Simulation summary

the gas-phase dissociative ionization e⁻ + SeCl(OtBu) → Se(OtBu) + Cl⁺ + 2 e⁻ was studied in r²SCAN-D4//ωB97X-D3(BJ) (remark: not checked against measurements), where its thermochemical threshold energy at 0 K equals 15.70 eV.
Within r²SCAN-D4//ωB97X-D3(BJ), the gas-phase dissociative electron attachment e⁻ + SbCl2(OtBu) → SbCl2⁻ + OtBu (remark: not checked against measurements; a ground state's spin is unsure) is found to have a thermochemical threshold energy at 0 K of 1.21 eV.